PbGe3Si8 (space group P3m1); PBEsol; volume 22.0 Å³ per atom
Mn2OsC6As6 (space group P-31m); SevenNet-l3i5 (machine-learned potential); lowest optical phonon at the zone centre (negative if imaginary) -222.3 cm⁻¹
NaAl2S3I (space group Cm); r2SCAN; volume 26.6 Å³ per atom
CdZnSn2As4 (space group I-4); TASK; electron effective mass 0.04 electron masses